- Si(100)-(2×1):H,OH (one of each per dimer, OH at the same end of every dimer in a row), cell's unreacted O-H bonds (2, held in place) around the step O-H* + Hf(NEtMe)4 → O-Hf(NEtMe)3* + HNEtMe, 1.2 nm² cell: PBEsol Born charges (remark: not checked against measurements; rough, from few k-points) total IR int. of their str. modes (before step, out-of-plane E-field) 35 km/mol